Simulation summary

When La3MgGa2 (space group P-3m1) is calculated with r²SCAN, the permittivity at 633 nm (ε1) is -2.0 and the permittivity at 633 nm (ε2) is 27.
We ran r²SCAN on Na3Ba7Pt2 (space group Cmmm) and found that its permittivity at 633 nm (ε1) is -5.7 and its permittivity at 633 nm (ε2) is 4.8.
We ran r²SCAN on Ca5Au2Ge2 (space group Cmce) and found that its permittivity at 633 nm (ε1) is 2.4 and its permittivity at 633 nm (ε2) is 9.7.
We ran r²SCAN on SmNi2As2 (space group P4/nmm) and found that its permittivity at 633 nm (ε1) is 2.5 and its permittivity at 633 nm (ε2) is 17.